Computed values

* Sn₂AsTe (#166): SevenNet-0 (machine-learned potential) c44 34.95 GPa, Voigt-Reuss-Hill Poisson ratio ν_VRH 0.252, longitudinal sound speed in the polycrystalline material 3.276 km s⁻¹, v_t (polycrystal) 1.887 km s⁻¹, elastic-constant Debye temperature T_D 204.6 K
* BaZnGa₂Si (#119): SevenNet-0 (machine-learned potential) c44 9.15 GPa, Voigt-Reuss-Hill Poisson ratio ν_VRH 0.406, longitudinal sound speed in the polycrystalline material 3.276 km s⁻¹, v_t (polycrystal) 1.306 km s⁻¹, elastic-constant Debye temperature T_D 156.3 K